compound & symmetry & case & method & remark & result \\
\hline
L11 NiCu & - & (11-20) face, d_slab = 8.6 Å & RPBE & doubtful & net moment 0.20 μB per atom \\
LiAg2 & P2/m & - & MACE-MPA-0 (machine-learned potential) & - & energy of formation -0.16 eV per atom \\
ZrSc5GaTe2 & Amm2, no. 38 & - & r²SCAN & - & density of states within about 0.4 eV of the Fermi level 0.814 states/eV per atom; energy of mixing from Sc6GaTe2 and Zr6GaTe2 in the P-62m structure -17.31 meV/atom \\
LuInAl2O6 & R3 & - & GGA-PBEsol & doubtful & hole mass (harmonic mean over directions) 2.314 m_e \\
ordered Si0.3Ge0.7 & R3m, no. 160 & neutral Ge-on-Si antisite (site 3 of 3), 40-atom supercell & GFN1-xTB (tight binding) & - & calculated widest gap near the Fermi level 0.240 eV; calculated gap between filled and empty levels 0.240 eV \\
Hf3S5Te & R3, no. 146 & ultrathin sheet, 1-layer slab & PBE+D3(BJ) & - & mean distance to the nearest neighbour 2.581 Å; height between the outermost atoms 3.344 Å; lattice constant a 6.347 Å \\
BaAu2PbO4 & C2/m, no. 12 & (010) face, d_slab = 7.6 Å & PW91 & - & ionization potential 4.58 eV \\
AlGa2BP4 & P-42m, no. 111 & - & SCAN & - & energy of formation -0.39 eV per atom \\
TiTaSi4 & Amm2, no. 38 & (010) face, d_slab = 3.6 Å & GGA-PBE & - & work function 4.67 eV \\
rutile-type rhodium(IV) oxide & - & (100) face, d_slab = 8.9 Å & GGA-PBE & - & density of states within about 0.2 eV of the Fermi level 0.880 states/eV per atom \\
zinc-blende AlAs & F-43m & neutral Al vacancy, 32-atom cell & PBE+D3(BJ) & doubtful: the moment doesn't fit the electron count, so bands are partly filled on this k-mesh & net spin moment of the cell 1.811 μB; largest spin moment on one atom 0.157 μB \\
TaVC2 & R-3m, no. 166 & (11-20) face, d_slab = 4.6 Å & GGA-PBE & - & work function 4.16 eV \\
Ga2ScInN4 & Pmmm & - & GGA-PBE & - & volume 11.2 Å³ per atom \\
MoAg & P21/m, no. 11 & (010) face, d_slab = 8.2 Å & GGA-PBEsol & - & surface energy 2.03 J/m² \\
ordered Mg0.5Zn0.5O & R-3m, no. 166 & Cl on the O site, biaxially strained by +2.4% in the (0001) plane ({111} in cubic notation), substituted fraction 1/14 & SevenNet-l3i5 (machine-learned potential) & - & substitution energy 4.00 eV \\
silicon(IV) selenide & Ibam, no. 72 & Cl on the Se site, 25% Cl doping & r2SCAN+rVV10 & - & net spin moment of the cell 1 μB; largest spin moment on one atom 0.249 μB \\
HfZrSe4 & C2/m & sheet, 2 layers & r2SCAN+D3(BJ) & - & cleavage energy 0.35 J/m² \\
cubic Laves phase LuFe2 & - & Sc on the Lu site, 25% Sc doping & GGA-PBEsol & - & density of states within about 0.4 eV of the Fermi level 0.913 states/eV per atom; spin polarisation near the Fermi level -1.37 %; net spin moment of the cell 11.71 μB; largest spin moment on one atom 1.759 μB \\
TaMoS3Se & P3m1, no. 156 & Sc on the Ta site, substitution level 1/4 & r2SCAN+D3(BJ) & - & density of states within about 0.4 eV of the Fermi level 0.211 states/eV per atom \\
Ga2Te5 & I4/m & - & r²SCAN & doubtful: it includes the strain energy of another functional's geometry & energy of formation -0.28 eV per atom \\
Li3Cd & Fm-3m & (110) surface, 9.3 Å film & GGA-PBE & - & density of states within about 0.2 eV of the Fermi level 0.557 states/eV per atom \\
NbTiO4 & Cmmm, no. 65 & (100) face, d_slab = 13.2 Å & GGA-PBE & doubtful: it includes the strain energy of another functional's geometry & surface energy 0.48 J/m² \\
CrFeAs & P4/nmm, no. 129 & - & GGA-PBEsol & doubtful & energy of formation -0.13 eV per atom \\
Y3Au2 & - & (100)-oriented film, thickness ~8 Å, Cu replacing the outermost Au atoms & GGA-PBEsol & - & calculated band gap 0.00 eV \\
GaBP2 & R3m, no. 160 & neutral Ga vacancy, supercell size: 28 atoms, reference: pure elements & DFT-LDA & doubtful: it includes the strain energy of another functional's geometry & defect formation energy 2.04 eV \\
CuPt-ordered In0.5Al0.5P & - & (11-20) face, d_slab = 4.0 Å & GGA-PBEsol & - & surface energy 0.66 J/m² \\
ordered Zr0.5Ti0.5Ni4As2 & Cmmm, no. 65 & - & GGA-PBEsol & - & volume 12.7 Å³ per atom \\
ordered Ga0.2Al0.8P & I-4, no. 82 & (100) face, d_slab = 17.3 Å & GGA-PBE & doubtful: it includes the strain energy of another functional's geometry & surface energy 1.49 J/m² \\
NbMo2 & Fmmm, no. 69 & (100) face, d_slab = 8.0 Å & GGA-PBE & - & mean distance to the nearest neighbour 2.582 Å; distance between the film's outermost nuclei 6.309 Å; shortest distance between two atoms 2.449 Å \\
Ti7Nb3Si6 & P-62m, no. 189 & - & SCAN & - & density of states within about 0.4 eV of the Fermi level 0.787 states/eV per atom \\
InGaTe2 & I222 & - & PET-MAD-S 1.6 (machine-learned potential) & - & energy of formation -0.32 eV per atom \\
GdFe2Ge2 & I4/mmm, no. 139 & (100) face, d_slab = 4.0 Å & GGA-PBEsol & - & work function 4.21 eV \\